Computed values

formula & system & theory & remark & result \\
\hline
hydroxylated monoclinic HfO2(-111) slab with a terminal OH density of 2.3 nm⁻² and a bridging OH density of 2.3 nm⁻² & reaction MoO2Cl2 → MoO2Cl* + Cl* at a full inhibitor layer of (dimethylamino)trimethylsilane (bound by SiMe3(NMe2) + H* → SiC3H9* + C2H7N; 3.1 per nm²), at a gas pressure of 10 Pa, in a 1.31 nm² simulation cell & transition-state theory on rev-vdW-DF2//r2SCAN+rVV10 & not checked against measurements; from a constrained structure, not a true saddle; in the adsorbed product the ligand only bridges to the surface; the top may be a constrained point on the way into the layer; the top of the way in, as none of the reaction's own was located; with estimated vibrations & log10 of the reverse rate constant in s⁻¹ (400 °C) 6.1 \\
amorphous Al2O3 with 7.2 OH/nm² & reaction MoCl5 → MoCl4* + Cl* at a full inhibitor layer of phenylphosphonic acid (bound by PhPO3H2 + OH* → PC6H6O3* + H2O; 3.6 per nm²), less one molecule per cell,, surface cell area 1.11 nm² & r2SCAN+rVV10 & not checked against measurements; an unconfirmed saddle; one patch of a glass that a learned potential made; the reference layer relaxed to a lower form; the slab has a lower form & transition-state energy (relative to the separated reactants) 0.76 eV; activation barrier (from the adsorbed state) 1.89 eV; shift of the transition-state energy by the inhibitor (inhibited less uninhibited surface, each at its best site) 2.52 eV \\
TiN(111) capped with a complete NH layer in place of the next N layer & reaction Ru(tmm)(CO)3 → Ru(tmm)(CO)2* + CO (Ru(tmm)(CO)3 = tricarbonyl(trimethylenemethane)ruthenium), surface cell area 0.93 nm² & RPBE//r2SCAN+rVV10 & not checked against measurements; a product has no bond to the surface, and might desorb & reaction energy (from the separated reactants to the adsorbed products) 2.00 eV; reaction energy (from the separated reactants to the separated products) 1.87 eV; desorption energy of the gaseous product -0.12 eV \\
bare Ru(0001) surface & HfCl4 adsorbed on a full inhibitor layer of 1-hexene (bound by BuCHCH2 → C6H11* + ½ H2; 4.4 per nm²), at a gas pressure of 10 Pa, in a 1.57 nm² simulation cell & transition-state theory on optB88-vdW//r2SCAN+rVV10 & not checked against measurements; with estimated vibrations & log10 of the equilibrium fractional coverage by the intact molecule, ignoring reactions (250 °C) -6.9 \\
Mo(110) surface covered by half a monolayer of oxygen on triply coordinated sites in a (2×1) pattern & tetrakis(dimethylamido)hafnium adsorbed on a full inhibitor layer of (dimethylamino)trimethylsilane (bound by SiMe3(NMe2) → SiC3H9* + C2H6N*; 1.1 per nm²), surface cell area 1.82 nm² & optB88-vdW//r2SCAN+rVV10 & not checked against measurements; it binds more strongly between the inhibitors & molecular adsorption energy (negative if bound) -1.05 eV \\
(2×1)-reconstructed Si(100) with each dimer capped by one NH2 and one H (NH2 groups all on the same side of the row) & reaction [C4H9S]* + Ru(tmm)(CO)3 → [C4H9S]Ru(tmm)(CO)2* + CO (Ru(tmm)(CO)3 = tricarbonyl(trimethylenemethane)ruthenium) at a full inhibitor layer of butanethiol (bound by BuSH + NH2* → C4H9S* + NH3; 3.4 per nm²), at a gas pressure of 10 Pa, in a 1.18 nm² simulation cell & transition-state theory on r2SCAN+rVV10 & not checked against measurements; a spectator ligand has slipped on or left its metal; an unconfirmed saddle; with estimated vibrations & Arrhenius activation energy of the reaction from the adsorbed state (250 °C) 2.15 eV; log10 of the prefactor of the reaction from the adsorbed state in s⁻¹ (250 °C) 13.7; log10 of the rate constant of the reaction from the adsorbed state in s⁻¹ (250 °C) -7.1; log10 of the reverse rate constant in s⁻¹ (250 °C) 4.0; log10 of the reaction probability per collision (250 °C) -21.2 \\
bare W(110) surface & reaction SiH3(NSi2H6) → SiH3(NSi2H6)* (between the inhibitors) at a full inhibitor layer of aniline (bound by aniline → C6H6N* + ½ H2; 2.7 per nm²), at a gas pressure of 10 Pa, in a 1.48 nm² simulation cell & transition-state theory on rev-vdW-DF2//r2SCAN+rVV10 & not checked against measurements; from a constrained structure, not a true saddle; the inhibitors move aside, over an unknown barrier; the top may be a constrained point on the way into the layer; with estimated vibrations & log10 of the net rate per site in s⁻¹, ignoring competing reactions (150 °C) 1.9; log10 of the net rate per site in s⁻¹, ignoring competing reactions (250 °C) 1.0; log10 of the net rate per site in s⁻¹, ignoring competing reactions (350 °C) -1.8 \\
a-Si3N4 surface bearing 4.3 NH2 groups and 4.3 NH groups per nm² & reaction N-H* + HfCl4 → N-HfCl3* + HCl at a full inhibitor layer of pinacolborane (bound by HBpin + H* → BC6H12O2* + H2; 1.7 per nm²), surface cell area 1.16 nm² & r2SCAN+rVV10 & not checked against measurements; its edge-sharing tetrahedra may be unusually reactive; one patch of a glass that a learned potential made; the slab has a lower form & reaction energy (from the separated reactants to the adsorbed products) -0.64 eV \\
amorphous SiO2 with 4.1 F per nm² & reaction MoOCl4 → MoOCl4* (with its Mo=O added across a bond of the surface's Si, which opens), 1.45 nm² cell & r2SCAN+rVV10 & one patch of a glass that a learned potential made; the slab has a lower form & Bader charge of the reacting Si atom at the transition state 3.35 e; Bader charge of the reacting Mo atom at the transition state 2.54 e \\
AlN(0001), with NH2 on three in four of the top Al atoms and NH3 on the rest, carrying the product of N-H* + Mo(NMe2)4 → N-Mo(NMe2)3* + HNMe2 & H2 adsorbed, surface cell area 1.00 nm² & r2SCAN+rVV10 & the polar slab has an unscreened field; the precursor's own reaction is doubtful; the reference surface relaxed to a lower form & change in the cell's dipole moment on adsorption (positive if its positive end points outward) 0.00 e Å; zero-point correction to the adsorption energy 0.04 eV; harmonic entropy of adsorption (250 °C, 1 bar) -66 J/(mol K) \\
bare Cu(111) surface & reaction Hf(MeCp)2Me2 → Hf(MeCp)2Me* + Me* (Hf(MeCp)2Me2 = dimethylbis(methylcyclopentadienyl)hafnium), at a gas pressure of 10 Pa, in a 1.48 nm² simulation cell & transition-state theory on r2SCAN+rVV10 & this method missed its lab check on sticking probabilities; the product can fall back, so it assumes a further step that takes 1 s & log10 of the net rate per site in s⁻¹, ignoring competing reactions (150 °C) -1.2; log10 of the net rate per site in s⁻¹, ignoring competing reactions (250 °C) -3.3; log10 of the net rate per site in s⁻¹, ignoring competing reactions (350 °C) -5.0; log10 of the net rate per site in s⁻¹, ignoring competing reactions (450 °C) -6.3 \\
wurtzite CoO(0001) with 5.7 bridging OH per nm² (a model of native cobalt oxide) & reaction MoO2Cl2 → MoO2Cl* + Cl* at a full inhibitor layer of acetylacetone (enol) (bound by Hacac + OH* → C5H7O2* + H2O; 2.8 per nm²), surface cell area 1.40 nm² & r2SCAN+rVV10 & not checked against measurements & reaction energy (from the separated reactants to the adsorbed products) -2.32 eV \\
amorphous MoO3 with 4.1 OH per nm² (a model of molybdenum's native oxide) & bis(ethylcyclopentadienyl)ruthenium adsorbed on a full inhibitor layer of pyridine (bound by pyridine → C5H4N* + H*; 2.0 per nm²), 1.46 nm² cell & transition-state theory on r2SCAN+rVV10 & not checked against measurements; a structure isn't fully relaxed; one patch of a glass that a learned potential made; with estimated vibrations & Arrhenius activation energy of molecular desorption (250 °C) 0.87 eV; log10 of the prefactor of molecular desorption in s⁻¹ (250 °C) 18.2; log10 of the rate constant of molecular desorption in s⁻¹ (150 °C) 7.9; log10 of the rate constant of molecular desorption in s⁻¹ (250 °C) 9.9; log10 of the rate constant of molecular desorption in s⁻¹ (350 °C) 11.2 \\
amorphous InGaZnO4 with 6.9 OH/nm² & reaction O-H* + Ru(tmm)(CO)3 → O-Ru(CO)3(tmm·H)* (Ru(tmm)(CO)3 = tricarbonyl(trimethylenemethane)ruthenium) at a full inhibitor layer of aniline (bound by aniline + OH* → C6H6N* + H2O; 4.3 per nm²), at a gas pressure of 10 Pa, in a 1.16 nm² simulation cell & transition-state theory on HSE06-D3(BJ)//r2SCAN+rVV10 & not checked against measurements; from a constrained structure, not a true saddle; one patch of a glass that a learned potential made; the slab has a lower form; with estimated vibrations & Arrhenius activation energy of the reaction from the adsorbed state (250 °C) 3.77 eV; log10 of the rate constant of the reaction from the adsorbed state in s⁻¹ (250 °C) -23.5; log10 of the reaction probability per collision (250 °C) -36.8 \\
product state of O-H* + Ru(cymene)(chd) → O-Ru(cymene)(chd·H)* on amorphous Ta2O5 with 4.7 OH per nm² & reaction Ru(cymene)(chd·H)* + H2 → RuH(cymene)* + chd·H2, surface cell area 1.27 nm² & optB88-vdW//r2SCAN+rVV10 & not checked against measurements; one patch of a glass that a learned potential made; other bonds change too; the slab has a lower form & reaction energy (from the separated reactants to the adsorbed products) 0.35 eV; reaction energy (from the separated reactants to the separated products) 0.61 eV; desorption energy of the gaseous product 0.26 eV \\